- thallium cobalt fluoride TlCoF<sub>6</sub> (R-3), Pb atom occupying a Tl lattice site (Pb<sub>Tl</sub>), 1 in 4: r²SCAN total spin moment per cell 15 Bohr magnetons